DFT results

compound  symmetry  method  refractive index (RI)  optical birefringence
monoclinic indium orthotantalate  -  r2SCAN, of the electrons alone, at long wavelengths  2.121  0.080
strontium beryllium bromide SrBe2Br6  C2/m  r2SCAN, of the electrons alone  1.752  0.071
calcium tungsten oxide Ca2WO5  P21/c  HSE06, of the electrons alone, at long wavelengths  1.957  0.035
GeB2O5  Pna21  r2SCAN, of the electrons alone, at long wavelengths  1.562  0.014